Simulation summary

compound, symmetry, case, theory, remark, isotropic ⁴³Ca hyperfine coupling a [MHz], anisotropic ⁴³Ca hyperfine constant b (A∥ = a + 2b) [MHz]
β-Ga₂O₃, -, "defect pair of a Ga vacancy and Ca substituting for Ga, charge -1, spin 1/2, on the Ga site with 4 O at a mean 1.84 Å and the Ga site with 6 O at a mean 2.00 Å, about C1 symmetry, nucleus: Ca with 7 O at 2.16 to 2.83 Å, part of the defect, 2.37 Å from the atom with the most spin", DFT-HSE06, the isotropic part lacks core polarization, 1.35, -0.17
wurtzite AlN, P63mc, "Ca on Al's site next to Li on Al's site, charge -2, spin 1/2, about Cs symmetry, nucleus: Ca with 5 N at 2.16 to 2.78 Å, part of the defect, 2.16 Å from the atom with the most spin", r2SCAN on HSE06 geometries, the isotropic part lacks core polarization, -17.8, -7.29